Computed values

## monoclinic YScC (yttrium scandium carbide) (P2/m), +2.4% [010] uniaxial strain, lateral dimensions fixed
PET-OMat-S (machine-learned potential) results
remark: without LO-TO splitting
top zone-centre optical mode: 502 cm^-1

## orthorhombic LiInS (lithium indium sulfide) (Cmcm)
PET-MAD-S 1.6 (machine-learned potential) results
remark: without LO-TO splitting
top zone-centre optical mode: 291 cm^-1

## tetragonal Cs3CdH5 (cesium cadmium hydride) (I4/mcm)
r2SCAN meta-GGA results
remark: without LO-TO splitting
top zone-centre optical mode: 1395 cm^-1

## tetragonal LaNi2P2 (lanthanum nickel phosphide) (I4/mmm), in the unit cell of ZrNi2P2
BEEF-vdW results
remark: without LO-TO splitting
top zone-centre optical mode: 413 cm^-1